When Li on Sr's site in Sr2ZnP2 in Ibam is calculated with DFT-HSE06, the acceptor ionization energy (0/-) is 0.02 eV and the trap depth Ec − Et (0/-) is 1.38 eV.
When Mg₃Ta₂Al₁₈ (100) in Fd-3m, No. 227 (Mg (out of MgAl₄) termination above 4 Al and, on the other side, 2 Al termination above 4 Al (out of MgAl₄) and 2 Al) is calculated with DFT-r2SCAN, the mean specific surface energy is 1.30 J m-2 and the average isotropic surface stress (positive = tensile) is 1.7 N/m.
When a vacancy on the Se sublattice (VSe) in AgGa₂AsSe₂ in I-4m2, No. 119 is calculated with r2SCAN+rVV10 with HSE06 band edges, the acceptor ionization energy (0/-) is 0.64 eV and the trap depth Ec − Et (0/-) is 0.28 eV.
When interstitial P (Pᵢ) diffusion in GaSb in F-43m, No. 216 (zinc-blende, singly positive) is calculated with DFT-r2SCAN, the three-dimensional migration energy is 0.63 eV.
When LaYCuSi₃ (010) in Fmmm, No. 69 (half a plane of LaY termination above CuSi₃) is calculated with DFT-r2SCAN, the surface formation energy is 1.75 J m-2.
We ran r2SCAN+rVV10 on InSb₃S₆ (10-1) in P2₁/m, No. 11 (S (out of SbS) termination above In and S, from the bulk band edges) and found that its EA is 4.77 eV.
When the (101) surface of Y5ScMg4 in P4/mmm (ending in YMg over YMg and YSc) is calculated with DFT-r2SCAN, the outward relaxation of surface Y atoms relative to the slab center is -0.15 Å and the outward relaxation of surface Mg atoms relative to the slab center is -0.11 Å.
When the (011) surface of CaF2 in Pnma (ending in F over F and Ca, from the bulk band edges) is calculated with DFT-r2SCAN, the VBM depth below vacuum is 8.76 eV. As measured, CaF2 (Fm-3m) has an ionisation energy of 11.96 eV (printed as work function, counted from valence band top).
When F replacing O (FO) in Pr₂MoB₂O₉ in P-1, No. 2 (2i site at (0.36, 0.06, 0.38)) is calculated with r2SCAN with HSE06 band edges, the number of unpaired spins in charge state +1 is 0.00 and the number of unpaired spins in charge state 0 is 1.
When a (010)-oriented surface of BiMgO(AsO₄) in P-1, No. 2 (O termination above As, from the bulk band edges) is calculated with DFT-HSE06, the EA is 3.73 eV.
When the (001) surface of BaPb in Cmcm (ending in half a plane of BaPb over BaPb) is calculated with DFT-r2SCAN, the work function is 2.90 eV.
When a chemically disordered alloy of Fe₀.₇₅Cr₀.₂₅B₄ in Pnnm, No. 58 is calculated with DFT-r2SCAN, the mixing enthalpy ΔH_mix is -2.2 meV/atom, the mixing enthalpy interaction parameter is -0.059 eV per shared site, the total spin moment per atom is 0.03 μ_B/atom, the ρ_calc is 4.53 g/cm3 and the relative volume of mixing ΔV_mix/V_Vegard is 0.4 %.